Calculated properties

DFT-LDA gives rhombohedral Cd$_{3}$PbSe$_{4}$ in R3m (remark: without LO-TO splitting) a highest phonon wavenumber at q = 0 (without LO–TO splitting) of 199 cm-1. GAM gives CaMgPd2Ge2 in P-3m1 a V/N of 19.6 A^3/atom. r²SCANh gives rhombohedral WS$_{2}$ a computed E$_{g}$ of 1.60 eV. As measured, WS2 (R3m) has an optical gap of 2.07 eV (3R). HSE gives orthorhombic HfTiSi$_{2}$O$_{8}$ in C222 a computed E$_{g}$ of 4.05 eV. rVV10 predicts that trigonal Ge$_{2}$NiF$_{6}$ in P$\bar{3}$ has a harmonic mean of the directional hole effective masses of 4.055 mₑ and a maximum local spin moment of 1.696 μ_B. GGA-PBEsol predicts that monoclinic ordered In$_{0.2}$Al$_{0.8}$Sb in Cm has a polycrystalline P-wave velocity of 4.375 km/s, an isotropic aggregate V$_{S}$ of 2.436 km/s and a Debye temperature from elastic wave velocities of 259.5 K. HSEsol gives Ga4BP5 in I-4m2 a computed minimum vertical band gap of 1.339 eV. PET-MAD-S 1.6 (machine-learned potential) predicts that CdHg3Se3Te in R3m has a minimum optical phonon frequency ω$_{min}$ at the Γ point (imaginary modes negative) of 12.57 cm-1. AM05 predicts that cubic W$_{3}$Ag in Pm$\bar{3}$m has a V/N of 15.4 A^3/atom. r²SCAN gives LuPtP in P-6m2 a density ρ of 12.22 g/cm^3, a mean nearest-neighbor separation of 2.574 Å, a unit cell dimension a of 4.071 Å, a lattice parameter c of 3.798 Å and a ⟨d⟩ from the Lu site to its 12 NNs of 3.022 Å. GGA-PBEsol gives tetragonal NiAuSn in I4/mmm (ε_[100] = +0.75%, uniaxial) (remark: without LO-TO splitting) a highest phonon wavenumber at q = 0 (without LO–TO splitting) of 204 cm-1. r²SCAN gives CaZrTiPt2 in I-4m2 an average DOS within approximately ±0.2 eV of the Fermi level of 0.522 states/eV per atom, a ħω_p (directional average) of 3.162 eV, an intraband plasma frequency ω$_{p}$ (E ∥ ab) of 2.857 eV, an ω$_{p}$ ∥ c of 3.697 eV, a direction-averaged resistivity scaling figure of merit (ρ$_{0λ}$) of 20.95 10⁻¹⁶ Ω m² and a (ρλ)_ab of 27.18 10⁻¹⁶ Ω m². GGA-PBEsol gives MgHg5Se4Te2 in P31m a G$_{Hill}$ of 13.11 GPa, an isotropic Young's modulus in the Voigt–Reuss–Hill (VRH) scheme of 35.91 GPa, a C$_{11}$ of 63.94 GPa, a C$_{12}$ of 40.24 GPa, a C$_{13}$ of 32.54 GPa and a C$_{33}$ of 76.73 GPa. SCAN+rVV10 gives SiCl4 in I-42m a V/N of 27.2 A^3/atom. r²SCAN+D3(BJ) gives tetragonal AuH$_{4}$WNS$_{4}$ in I$\bar{4}$ a harmonic mean of the directional hole effective masses of 2.357 mₑ. GGA-PBEsol predicts that Li$_{2}$CsAsBr$_{6}$ in R$\bar{3}$, No. 148 has a Debye temperature from elastic wave velocities of 145.0 K. HISS gives rhombohedral BaIrNiCu in R3m (+0.8% (0001) biaxial strain) an average DOS within approximately ±0.2 eV of the Fermi level of 0.249 states/eV per atom, an elastic strain energy of 2.423 meV/atom and an average in-plane normal stress (+ tensile, − compressive) of 2.352 GPa. r²SCAN predicts that SrZrN2 in R-3m has a B$_{0}$ of 162 GPa. r²SCAN predicts that tetragonal VCrNi$_{8}$ in P4/m (+1.2% (001) biaxial strain) has an average DOS within approximately ±0.2 eV of the Fermi level of 1.204 states/eV per atom, an elastic strain energy of 2.283 meV/atom and an average in-plane normal stress (+ tensile, − compressive) of 2.871 GPa. GGA-PBEsol gives rhombohedral CsAuF$_{6}$ in R$\bar{3}$m (+0.5% (0001) biaxial strain) an elastic strain energy of 0.080 meV/atom and an average in-plane normal stress (+ tensile, − compressive) of 0.138 GPa. r²SCAN predicts that tetragonal HfCdZn in P4/nmm has a ρ$_{0λ}$ along c of 25.12 10⁻¹⁶ Ω m². vdW-DF-cx predicts that orthorhombic NbRuMo$_{4}$ in Cmm2 has an average DOS within approximately ±0.2 eV of the Fermi level of 0.996 states/eV per atom, a degree of spin polarisation around E$_{F}$ of -4.10 % and a maximum local spin moment of 0.317 μ_B. r²SCAN predicts that tetragonal RuNi$_{3}$Al$_{4}$ in P4/mmm has a computed E$_{g}$ of 0.00 eV. optB88-vdW gives trigonal TiHfPtSe$_{6}$ in P312 a V/N of 24.1 A^3/atom. r²SCAN+rVV10+SOC predicts that Si2S3 in R-3m has a V/N of 17.4 A^3/atom. r²SCAN gives rhombohedral Mg$_{3}$Sn$_{2}$Se$_{5}$ in R$\bar{3}$m a V/N of 23.4 A^3/atom. GGA-PBEsol predicts that rhombohedral Li$_{4}$ZnN$_{2}$ in R$\bar{3}$m has a V/N of 10.2 A^3/atom. r²SCAN predicts that rhombohedral In$_{2}$Al$_{5}$As$_{4}$Bi$_{3}$ in R3m (ε_[1$\bar{1}$00] = +1.6%, uniaxial) has a V/N of 28.5 A^3/atom. r²SCAN predicts that cubic Ba$_{2}$RuH$_{6}$ in Fm$\bar{3}$m has a formation energy per atom of -0.67 eV/atom. r²SCAN+D4 gives tetragonal ordered AlP$_{0.4}$Sb$_{0.6}$ in I$\bar{4}$m2 (remark: doubtful: it includes the strain energy of another functional's geometry) a formation energy per atom of -0.36 eV/atom. BEEF-vdW predicts that rhombohedral Sn$_{3}$TeSe$_{8}$ in R$\bar{3}$m (sheared by +2.25% between the [11$\bar{2}$0] and [0001] axes) has an elastic strain energy of 0.110 meV/atom and a shear stress τ of 0.050 GPa. HSE predicts that L10 NiFe in P4/mmm (+1% biaxial strain in the (110) plane) (remark: doubtful: it relaxed to a cell whose proportions differ from the given one's by over 8%; without LO-TO splitting) has a highest phonon wavenumber at q = 0 (without LO–TO splitting) of 251 cm-1.